gold(III) oxide (Au2O3) [Fdd2], at 4 GPa
functional: HSE06@PBE
calculated smallest direct gap: 2.815 eV

ordered Sc0.75Ga0.25N [C2/m], at 6 GPa
functional: PBE
volume: 10.8 Å³ per atom